Computed values

Compound; Case; Theory; Remark; d(Cu–Si) to the closest Si atom [Å]; d(Cu–Si) for the 2nd–3rd nearest Si atoms [Å]; Cu–Si distance (4th nearest Si atom) [Å]
Si (silicon); substitutional Cu, q = -1; r²SCAN; rough, as its electronic state depends on the k-points; 2.27; 2.28; 2.30